Relaxed structures from a DFT study of AlClI3 adsorbed on Al-terminated Ni2Al3(10-11)

They can include metastable forms and reference structures, such as a clean host or a free molecule. Learned potentials proposed many of the starting structures, and made any amorphous part.

A slab (Al61ClI3Ni30), relaxed in rev-vdW-DF2 with the first 50 atoms held:
95
Lattice="11.7163 0 0 -5.5533 10.3166 0 0 0 27.5" pbc="T T F"
Al 5.361 1.13 6
Al 1.908 3.193 6
Al -1.546 5.256 6
Al 6.716 7.32 6
Al 3.262 9.383 6
Al 2.685 0.572 6.108
Al 8.154 1.882 6.054
Al -0.769 2.635 6.108
Al 4.7 3.946 6.054
Al 7.493 4.698 6.108
Al 1.246 6.009 6.054
Al 4.039 6.762 6.108
Al -2.208 8.072 6.054
Al 0.585 8.825 6.108
Al 6.055 10.136 6.054
Ni 9.837 0.777 7.418
Ni 6.383 2.841 7.418
Ni 2.929 4.904 7.418
Ni -0.524 6.967 7.418
Ni -3.978 9.031 7.418
Ni 7.162 0.221 7.528
Ni 3.708 2.284 7.528
Ni 0.254 4.348 7.528
Ni -3.2 6.411 7.528
Ni 5.063 8.474 7.528
Al 2.598 0.427 8.839
Al -0.856 2.49 8.839
Al 7.407 4.553 8.839
Al 3.953 6.617 8.839
Al 0.499 8.68 8.839
Al 5.391 1.179 8.892
Al 8.184 1.932 8.946
Al 1.937 3.243 8.892
Al 4.73 3.995 8.946
Al -1.517 5.306 8.892
Al 1.276 6.059 8.946
Al 6.746 7.369 8.892
Al -2.178 8.122 8.946
Al 3.292 9.433 8.892
Al 6.085 10.185 8.946
Ni 7.074 0.074 10.257
Ni 3.62 2.138 10.257
Ni 0.166 4.201 10.257
Ni -3.287 6.264 10.257
Ni 4.975 8.328 10.257
Ni 0.945 1.582 10.366
Ni 9.207 3.645 10.366
Ni 5.753 5.708 10.366
Ni 2.299 7.771 10.366
Ni -1.155 9.835 10.366
Al 8.107 1.803 11.642
Al 6.004 10.063 11.647
Al 2.607 0.465 11.716
Al 5.431 1.224 11.728
Al -0.838 2.529 11.741
Al 1.982 3.297 11.737
Al 4.645 3.852 11.675
Al 7.44 4.589 11.731
Al -1.477 5.362 11.745
Al 1.193 5.922 11.691
Al 3.953 6.625 11.697
Al 6.759 7.44 11.733
Al -2.262 7.975 11.684
Al 0.51 8.685 11.696
Al 3.315 9.471 11.774
Ni 5.674 5.533 13.148
Ni -1.259 9.681 13.14
Ni 0.819 1.407 13.218
Ni 6.408 2.931 13.208
Ni 9.089 3.45 13.242
Ni 2.193 7.591 13.233
Ni 9.891 0.858 13.26
Ni 2.997 5.012 13.308
Ni -0.467 7.072 13.264
Ni -3.893 9.113 13.264
Al 5.282 1.179 14.397
Al 7.958 1.612 14.407
Al 1.934 3.191 14.388
Al -1.642 5.308 14.407
Al 4.165 6.875 14.423
Al 6.881 7.233 14.383
Al 5.905 9.813 14.416
Al 2.693 0.612 14.494
Al 0.599 8.921 14.457
Al 3.248 9.382 14.478
Al -0.751 2.682 14.582
Al 4.628 3.816 14.597
Al 7.45 4.641 14.602
Al 1.112 5.804 14.591
Al -2.236 7.982 14.635
Al -0.929 5.193 16.919
I 6.067 4.279 17.01
Cl 1.348 5.94 16.957
I -1.681 8.533 17.19
I -0.746 2.283 17.291

A slab (Al61ClI3Ni30), relaxed in rev-vdW-DF2 with the first 50 atoms held:
95
Lattice="11.7163 0 0 -5.5533 10.3166 0 0 0 27.5" pbc="T T F"
Al 5.361 1.13 6
Al 1.908 3.193 6
Al -1.546 5.256 6
Al 6.716 7.32 6
Al 3.262 9.383 6
Al 2.685 0.572 6.108
Al 8.154 1.882 6.054
Al -0.769 2.635 6.108
Al 4.7 3.946 6.054
Al 7.493 4.698 6.108
Al 1.246 6.009 6.054
Al 4.039 6.762 6.108
Al -2.208 8.072 6.054
Al 0.585 8.825 6.108
Al 6.055 10.136 6.054
Ni 9.837 0.777 7.418
Ni 6.383 2.841 7.418
Ni 2.929 4.904 7.418
Ni -0.524 6.967 7.418
Ni -3.978 9.031 7.418
Ni 7.162 0.221 7.528
Ni 3.708 2.284 7.528
Ni 0.254 4.348 7.528
Ni -3.2 6.411 7.528
Ni 5.063 8.474 7.528
Al 2.598 0.427 8.839
Al -0.856 2.49 8.839
Al 7.407 4.553 8.839
Al 3.953 6.617 8.839
Al 0.499 8.68 8.839
Al 5.391 1.179 8.892
Al 8.184 1.932 8.946
Al 1.937 3.243 8.892
Al 4.73 3.995 8.946
Al -1.517 5.306 8.892
Al 1.276 6.059 8.946
Al 6.746 7.369 8.892
Al -2.178 8.122 8.946
Al 3.292 9.433 8.892
Al 6.085 10.185 8.946
Ni 7.074 0.074 10.257
Ni 3.62 2.138 10.257
Ni 0.166 4.201 10.257
Ni -3.287 6.264 10.257
Ni 4.975 8.328 10.257
Ni 0.945 1.582 10.366
Ni 9.207 3.645 10.366
Ni 5.753 5.708 10.366
Ni 2.299 7.771 10.366
Ni -1.155 9.835 10.366
Al 1.198 5.928 11.646
Al 2.607 0.444 11.707
Al 5.428 1.239 11.739
Al 8.11 1.778 11.678
Al -0.855 2.481 11.671
Al 4.646 3.866 11.659
Al 7.411 4.579 11.7
Al 3.967 6.641 11.728
Al 6.773 7.417 11.743
Al -2.281 7.985 11.677
Al 0.517 8.695 11.698
Al 3.321 9.481 11.737
Al 5.996 10.032 11.721
Al 1.952 3.284 11.804
Al -1.486 5.357 11.758
Ni 9.096 3.496 13.134
Ni -1.238 9.671 13.122
Ni 9.904 0.867 13.232
Ni 0.872 1.426 13.227
Ni 5.638 5.534 13.204
Ni 2.192 7.578 13.196
Ni -3.944 9.135 13.247
Ni 6.495 2.922 13.285
Ni 2.974 4.964 13.329
Ni -0.503 7.093 13.279
Al 5.441 1.099 14.41
Al -0.749 2.761 14.396
Al 4.579 3.64 14.427
Al -1.614 5.312 14.446
Al 1.027 5.712 14.394
Al 6.674 7.38 14.415
Al 3.311 9.377 14.402
Al 2.773 0.548 14.533
Al 7.521 4.797 14.461
Al 4.06 6.811 14.495
Al 0.645 8.889 14.456
Al 8.142 1.727 14.602
Al 1.933 3.136 14.61
Al -2.331 7.971 14.588
Al 5.994 10.075 14.719
I -2.323 9.377 16.979
Al -0.18 0.647 17.15
I 9.077 2.197 17.186
I 1.506 2.844 17.429
Cl 5.892 10.126 19.107

A slab (Al61ClI3Ni30), relaxed in rev-vdW-DF2 with the first 50 atoms held:
95
Lattice="11.7163 0 0 -5.5533 10.3166 0 0 0 27.5" pbc="T T F"
Al 5.361 1.13 6
Al 1.908 3.193 6
Al -1.546 5.256 6
Al 6.716 7.32 6
Al 3.262 9.383 6
Al 2.685 0.572 6.108
Al 8.154 1.882 6.054
Al -0.769 2.635 6.108
Al 4.7 3.946 6.054
Al 7.493 4.698 6.108
Al 1.246 6.009 6.054
Al 4.039 6.762 6.108
Al -2.208 8.072 6.054
Al 0.585 8.825 6.108
Al 6.055 10.136 6.054
Ni 9.837 0.777 7.418
Ni 6.383 2.841 7.418
Ni 2.929 4.904 7.418
Ni -0.524 6.967 7.418
Ni -3.978 9.031 7.418
Ni 7.162 0.221 7.528
Ni 3.708 2.284 7.528
Ni 0.254 4.348 7.528
Ni -3.2 6.411 7.528
Ni 5.063 8.474 7.528
Al 2.598 0.427 8.839
Al -0.856 2.49 8.839
Al 7.407 4.553 8.839
Al 3.953 6.617 8.839
Al 0.499 8.68 8.839
Al 5.391 1.179 8.892
Al 8.184 1.932 8.946
Al 1.937 3.243 8.892
Al 4.73 3.995 8.946
Al -1.517 5.306 8.892
Al 1.276 6.059 8.946
Al 6.746 7.369 8.892
Al -2.178 8.122 8.946
Al 3.292 9.433 8.892
Al 6.085 10.185 8.946
Ni 7.074 0.074 10.257
Ni 3.62 2.138 10.257
Ni 0.166 4.201 10.257
Ni -3.287 6.264 10.257
Ni 4.975 8.328 10.257
Ni 0.945 1.582 10.366
Ni 9.207 3.645 10.366
Ni 5.753 5.708 10.366
Ni 2.299 7.771 10.366
Ni -1.155 9.835 10.366
Al 8.107 1.807 11.64
Al 4.645 3.868 11.648
Al 2.603 0.427 11.7
Al -0.843 2.52 11.706
Al 1.973 3.282 11.739
Al 7.413 4.57 11.711
Al 1.18 5.912 11.675
Al 3.973 6.645 11.721
Al -2.266 7.979 11.689
Al 0.501 8.686 11.69
Al 3.308 9.501 11.726
Al 6.011 10.029 11.682
Al 5.416 1.222 11.774
Al -1.49 5.351 11.768
Al 6.777 7.402 11.808
Ni 2.21 7.595 13.129
Ni 9.921 0.866 13.246
Ni 0.839 1.426 13.159
Ni 9.095 3.465 13.188
Ni 2.95 4.993 13.216
Ni 5.629 5.532 13.229
Ni -1.247 9.665 13.182
Ni 6.441 2.928 13.289
Ni -0.459 7.071 13.298
Ni -3.926 9.114 13.301
Al 2.717 0.653 14.446
Al 8.007 1.553 14.399
Al 1.839 3.233 14.415
Al 4.508 3.683 14.412
Al -1.534 5.267 14.449
Al 0.696 8.925 14.422
Al 3.41 9.298 14.368
Al 5.349 1.12 14.476
Al -0.758 2.695 14.478
Al 7.56 4.815 14.452
Al 1.17 5.886 14.602
Al 3.986 6.723 14.592
Al 6.626 7.349 14.559
Al -2.301 7.911 14.593
Al 6 10.04 14.61
I 2.552 6.364 16.996
Al 6.928 7.71 17.083
I 11.681 0.061 17.332
I -2.076 8.236 17.322
Cl 6.324 6.672 18.845

A slab (Al61ClI3Ni30), relaxed in rev-vdW-DF2 with the first 50 atoms held:
95
Lattice="11.7163 0 0 -5.5533 10.3166 0 0 0 27.5" pbc="T T F"
Al 5.361 1.13 6
Al 1.908 3.193 6
Al -1.546 5.256 6
Al 6.716 7.32 6
Al 3.262 9.383 6
Al 2.685 0.572 6.108
Al 8.154 1.882 6.054
Al -0.769 2.635 6.108
Al 4.7 3.946 6.054
Al 7.493 4.698 6.108
Al 1.246 6.009 6.054
Al 4.039 6.762 6.108
Al -2.208 8.072 6.054
Al 0.585 8.825 6.108
Al 6.055 10.136 6.054
Ni 9.837 0.777 7.418
Ni 6.383 2.841 7.418
Ni 2.929 4.904 7.418
Ni -0.524 6.967 7.418
Ni -3.978 9.031 7.418
Ni 7.162 0.221 7.528
Ni 3.708 2.284 7.528
Ni 0.254 4.348 7.528
Ni -3.2 6.411 7.528
Ni 5.063 8.474 7.528
Al 2.598 0.427 8.839
Al -0.856 2.49 8.839
Al 7.407 4.553 8.839
Al 3.953 6.617 8.839
Al 0.499 8.68 8.839
Al 5.391 1.179 8.892
Al 8.184 1.932 8.946
Al 1.937 3.243 8.892
Al 4.73 3.995 8.946
Al -1.517 5.306 8.892
Al 1.276 6.059 8.946
Al 6.746 7.369 8.892
Al -2.178 8.122 8.946
Al 3.292 9.433 8.892
Al 6.085 10.185 8.946
Ni 7.074 0.074 10.257
Ni 3.62 2.138 10.257
Ni 0.166 4.201 10.257
Ni -3.287 6.264 10.257
Ni 4.975 8.328 10.257
Ni 0.945 1.582 10.366
Ni 9.207 3.645 10.366
Ni 5.753 5.708 10.366
Ni 2.299 7.771 10.366
Ni -1.155 9.835 10.366
Al 4.657 3.861 11.644
Al 1.199 5.926 11.63
Al -2.264 7.991 11.641
Al 2.607 0.432 11.692
Al 8.101 1.779 11.69
Al -0.851 2.497 11.703
Al 7.41 4.571 11.699
Al 3.968 6.639 11.718
Al 0.514 8.705 11.712
Al 3.319 9.477 11.745
Al 5.989 10.041 11.691
Al 5.41 1.228 11.763
Al 1.967 3.281 11.79
Al -1.495 5.352 11.781
Al 6.777 7.409 11.767
Ni 0.876 1.42 13.182
Ni 9.097 3.507 13.174
Ni 5.642 5.535 13.19
Ni 2.187 7.582 13.178
Ni -1.252 9.651 13.173
Ni 9.877 0.847 13.266
Ni 6.48 2.907 13.271
Ni 3.001 4.972 13.281
Ni -0.496 7.068 13.256
Ni -3.966 9.144 13.28
Al 2.775 0.651 14.424
Al -0.756 2.677 14.399
Al 4.575 3.642 14.401
Al 7.524 4.799 14.45
Al 1.067 5.725 14.364
Al -2.399 7.825 14.407
Al 3.257 9.382 14.413
Al 5.438 1.079 14.451
Al 4.047 6.812 14.485
Al 6.643 7.362 14.46
Al 0.622 8.855 14.482
Al 1.914 3.2 14.597
Al -1.545 5.272 14.573
Al 5.964 10.049 14.649
Al 8.118 1.768 14.653
Al -0.438 2.866 16.861
Cl 1.88 3.268 17.047
I 8.2 2.149 17.294
I 0.047 0.061 17.377
I -1.183 5.412 17.515

A slab (Al61ClI3Ni30), relaxed in rev-vdW-DF2 with the first 50 atoms held:
95
Lattice="11.7163 0 0 -5.5533 10.3166 0 0 0 27.5" pbc="T T F"
Al 5.361 1.13 6
Al 1.908 3.193 6
Al -1.546 5.256 6
Al 6.716 7.32 6
Al 3.262 9.383 6
Al 2.685 0.572 6.108
Al 8.154 1.882 6.054
Al -0.769 2.635 6.108
Al 4.7 3.946 6.054
Al 7.493 4.698 6.108
Al 1.246 6.009 6.054
Al 4.039 6.762 6.108
Al -2.208 8.072 6.054
Al 0.585 8.825 6.108
Al 6.055 10.136 6.054
Ni 9.837 0.777 7.418
Ni 6.383 2.841 7.418
Ni 2.929 4.904 7.418
Ni -0.524 6.967 7.418
Ni -3.978 9.031 7.418
Ni 7.162 0.221 7.528
Ni 3.708 2.284 7.528
Ni 0.254 4.348 7.528
Ni -3.2 6.411 7.528
Ni 5.063 8.474 7.528
Al 2.598 0.427 8.839
Al -0.856 2.49 8.839
Al 7.407 4.553 8.839
Al 3.953 6.617 8.839
Al 0.499 8.68 8.839
Al 5.391 1.179 8.892
Al 8.184 1.932 8.946
Al 1.937 3.243 8.892
Al 4.73 3.995 8.946
Al -1.517 5.306 8.892
Al 1.276 6.059 8.946
Al 6.746 7.369 8.892
Al -2.178 8.122 8.946
Al 3.292 9.433 8.892
Al 6.085 10.185 8.946
Ni 7.074 0.074 10.257
Ni 3.62 2.138 10.257
Ni 0.166 4.201 10.257
Ni -3.287 6.264 10.257
Ni 4.975 8.328 10.257
Ni 0.945 1.582 10.366
Ni 9.207 3.645 10.366
Ni 5.753 5.708 10.366
Ni 2.299 7.771 10.366
Ni -1.155 9.835 10.366
Al 8.11 1.806 11.632
Al 4.643 3.864 11.645
Al 1.202 5.929 11.631
Al 6.022 10.049 11.645
Al 2.603 0.454 11.725
Al 5.43 1.227 11.717
Al -0.841 2.503 11.71
Al 7.43 4.594 11.731
Al 3.969 6.646 11.726
Al -2.276 7.979 11.671
Al 0.513 8.69 11.696
Al 1.949 3.281 11.766
Al -1.468 5.349 11.754
Al 6.758 7.414 11.793
Al 3.314 9.49 11.752
Ni -1.258 9.676 13.134
Ni 6.428 2.912 13.195
Ni 9.082 3.466 13.212
Ni 2.963 4.975 13.219
Ni 5.65 5.529 13.23
Ni 2.192 7.565 13.208
Ni -3.916 9.092 13.223
Ni 9.899 0.874 13.257
Ni 0.835 1.385 13.261
Ni -0.486 7.082 13.274
Al 5.32 1.143 14.384
Al 7.973 1.583 14.396
Al -0.712 2.791 14.441
Al 4.558 3.705 14.433
Al -1.701 5.357 14.423
Al 1.023 5.671 14.384
Al 0.639 8.918 14.432
Al 3.295 9.343 14.431
Al 5.899 9.816 14.408
Al 1.959 3.138 14.462
Al 4.035 6.742 14.549
Al 2.691 0.519 14.575
Al 7.443 4.613 14.59
Al 6.794 7.277 14.572
Al -2.29 7.979 14.602
I -2.37 9.521 16.981
Al 6.398 6.84 17.105
I 3.647 6.342 17.23
I 7.177 4.143 17.274
Cl 6.773 7.589 19.07
